DFT results

According to SevenNet-l3i5 (machine-learned potential), Pd₂CuIn₄ [R-3m, rhombohedral] has a bulk modulus B of 67 GPa.
According to r²SCAN, Rh₅CoAl₄ [P4/mmm, tetragonal] has a bulk modulus B of 210 GPa.
At the GGA-PBEsol level, Pd₂PtSn₂ [Cmc2₁, orthorhombic] shows a bulk modulus B of 139 GPa.
At the HSE level, ordered Mg₀.₄Cd₀.₄Hg₀.₂Se₀.₂Te₀.₈ [Cm, monoclinic] shows a bulk modulus B of 40 GPa.
At the GGA-PBEsol level, Ni₂Se₃ [R-3c, rhombohedral] shows a bulk modulus B of 112 GPa.
According to PET-OMAD-S (machine-learned potential), LaAg₃Zn₂ [P6₃/mmc, hexagonal] has a bulk modulus B of 75 GPa.
At the r²SCAN level, BaPb₂Br₃I₃ [P-6, hexagonal] shows a bulk modulus B of 33 GPa.
At the MACE-MPA-0 (machine-learned potential) level, ordered Zn₀.₂₅Cd₀.₇₅O₂ [R-3, rhombohedral] shows a bulk modulus B of 120 GPa.
According to PET-MAD-S 1.6 (machine-learned potential), NaAgCdSe₂ [P3m1, trigonal] has a bulk modulus B of 33 GPa.
According to SevenNet-l3i5 (machine-learned potential), Hf₄Ta₄MnRu₇ [P-43m, cubic] has a bulk modulus B of 223 GPa.
According to HSE, RuRh₇Pt₄ [P-3m1, trigonal] has a bulk modulus B of 289 GPa.
At the PET-MAD-S 1.6 (machine-learned potential) level, ordered NbAs₀.₅P₀.₅ [Cm, monoclinic] shows a bulk modulus B of 163 GPa.
According to GGA-PBEsol, Ca₂CdO₃ [Immm, orthorhombic] has a bulk modulus B of 123 GPa.
At the MACE-MPA-0 (machine-learned potential) level, Fe₄Co₆Ni₅Pd [P1, triclinic] shows a bulk modulus B of 176 GPa.
At the PET-OMat-S (machine-learned potential) level, Ti₆Ga₂C [Fm-3m, cubic] shows a bulk modulus B of 127 GPa.
According to GGA-PBEsol, Hf₅ZrFeAs₂ [Amm2, orthorhombic] has a bulk modulus B of 145 GPa.
At the GGA-PBEsol level, Y3NbO7 [C2221] shows a bulk modulus B of 146 GPa.
At the MACE-MPA-0 (machine-learned potential) level, Pd₇Au₅ [C2/m, monoclinic] shows a bulk modulus B of 145 GPa.
According to PET-OMat-S (machine-learned potential), LaYSc6 [P-6m2] has a bulk modulus B of 43 GPa.
At the MACE-MPA-0 (machine-learned potential) level, MnCo₅Ga₆ [Immm, orthorhombic] shows a bulk modulus B of 151 GPa.
At the GGA-PBEsol level, ordered Sc₂LiAl₁.₅Ga₀.₅ [Amm2, orthorhombic] shows a bulk modulus B of 62 GPa.
At the GGA-PBEsol level, Ti₄Fe₂As₃ [Amm2, orthorhombic] shows a bulk modulus B of 168 GPa.
According to r²SCAN, Ga3BNP3 [Cm] has a bulk modulus B of 121 GPa.
At the GGA-PBEsol level, La₂Rh [R-3m, rhombohedral] (remark: doubtful: it relaxed to a cell whose proportions differ from the given one's by over 8%) shows a bulk modulus B of 28 GPa.
According to r²SCAN, BaSrIrAl [Cm, monoclinic] has a bulk modulus B of 25 GPa.
At the vdW-DF-cx level, Ca3MgO4 [Cmmm] shows a bulk modulus B of 117 GPa.
At the PET-OMat-S (machine-learned potential) level, Mg₄Au₃In [R-3m, rhombohedral] shows a bulk modulus B of 68 GPa.
According to SevenNet-l3i5+D3(BJ) (machine-learned potential), Sc₄GeO₈ [C2/m, monoclinic] has a bulk modulus B of 124 GPa.
At the r²SCAN level, TaAgPt3 [Cm] shows a bulk modulus B of 229 GPa.
According to MACE-MPA-0 (machine-learned potential), Co₂Ag₂Cu₃ [C2/m, monoclinic] has a bulk modulus B of 115 GPa.
At the PET-OMAD-S (machine-learned potential) level, ordered Ge₀.₅Sn₀.₅Se₀.₂₅S₀.₂₅Te₀.₅ [Pm, monoclinic] shows a bulk modulus B of 39 GPa.
According to PET-MAD-S 1.6 (machine-learned potential), Ti4Hf3C3N4 [I4mm] has a bulk modulus B of 238 GPa.